Calculated properties

We ran r2SCAN+rVV10 on Sr3In2P4 (Pnnm) and found that its coherence fraction κC/(κP + κC) at 300 K in vdW-corrected r2SCAN is 5 %, its mode-averaged phonon linewidth normalized by frequency at 300 K in r2SCAN with van der Waals corrections is 1.6 %, its thermal-conductivity-weighted median phonon mean free path at 300 K from r2SCAN BTE calculations is 36.4 nm, its mean κ_lat at 300 K with no phonon–isotope scattering (r2SCAN phonon BTE) is 2.94 W/m·K, its r2SCAN BTE 4ph share of heat-carrying phonon scattering at T = 300 K is 10 % and its max. principal κL (300 K, BTE, r2SCAN) is 4.65 W/m·K.